Simulation summary

We ran PBEsol on TiNbSi(10-10) (space group P-62m) (11.7 Å film) and found that its electron work function is 4.20 eV.
We ran r2SCAN+rVV10 on a sheet of Zr3VS8 (space group R-3m) (2 layers) and found that its electron work function is 6.35 eV.
When V2Sn(1 0 0) (space group I4/mmm) (6.5 Å film) is calculated with r²SCAN, the electron work function is 3.83 eV.
When the (010) surface of Y6P5As (space group C2/m) (11.9 Å film) is calculated with HSE06, the electron work function is 3.85 eV.
When a film with its surfaces parallel to the (001) planes of Ba2PdGa2 (about 11 Å thick (on the ordered crystal's own axes), with Cd for the outermost Ga) is calculated with PBEsol, the electron work function is 2.76 eV.
We ran r²SCAN on a bromine substitutional on sulfur in a sheet of YZnPS (1 in 8) (remark: doubtful) and found that its electron work function is 4.58 eV.
We ran PBEsol on Zr2RhAu6(0 1 0) (space group C2/m) (3.8 Å film) and found that its electron work function is 4.79 eV.
When the (100) surface of Fe8Pt (space group I4/mmm) (17.1 Å film) is calculated with HISS, the electron work function is 3.75 eV.
When the (11-20) surface of NbCu2 (space group P6/mmm) (8.5 Å film) is calculated with HSE06, the electron work function is 4.67 eV.
We ran vdW-DF-cx on perovskite NaOsO3(1 0 0) (10.7 Å film) and found that its electron work function is 5.00 eV.
We ran HSE12s on Co3Ni(1 0 0) (space group Pmmn) (4.0 Å film) and found that its electron work function is 4.28 eV.
We ran PBEsol on the (110) surface of Nb8In (space group I4/mmm) (6.9 Å film) and found that its electron work function is 4.66 eV.
When the (11-20) surface of AlB2-type TaB2 (space group P6/mmm) (7.7 Å film) is calculated with PBEsol, the electron work function is 4.81 eV. In the lab, TaB2 (P6/mmm) shows a work function of 4.09 eV (298 K).
When Ca3Al2Si2(0 1 0) (space group Immm) (11.1 Å film) is calculated with PBEsol, the electron work function is 3.44 eV.
We ran HSE12s on the (11-20) surface of Sc4Au2CuGa (space group R-3m) (9.4 Å film) and found that its electron work function is 3.72 eV.
We ran optB88-vdW on SrMn2C2(1 0 0) (space group I4/mmm) (3.5 Å film) and found that its electron work function is 3.81 eV.
We ran PBEsol on the (110) surface of Co4Ga3Al (space group P4/mmm) (8.0 Å film) and found that its electron work function is 4.97 eV.
When the (001) surface of Zr6N2O (space group Pnnm) (9.7 Å film) is calculated with HSE06, the electron work function is 2.86 eV.
We ran PBEsol on a film with its surfaces parallel to the (100) planes of Sc4Ga2O (about 8 Å thick (on the ordered crystal's own axes), with Y for the outermost Sc) and found that its electron work function is 3.15 eV.
When the (100) surface of Ni5Cu6 (space group C2/m) (12.2 Å film) is calculated with MS-PBEl, the electron work function is 4.46 eV.
When the (110) surface of Ta4WMo5 (space group P4/mmm) (4.5 Å film) is calculated with r²SCAN, the electron work function is 4.57 eV.
We ran HSE06 on La4Sn2O(1 0 0) (space group I4/mmm) (4.8 Å film) and found that its electron work function is 2.81 eV.
When a (001) film of HfIn2 (about 13 Å thick, with Zn for the outermost In) is calculated with rev-vdW-DF2, the electron work function is 4.14 eV.
When the (110) surface of NbV2Mo (space group P4/mmm) (6.5 Å film) is calculated with optB88-vdW, the electron work function is 4.96 eV.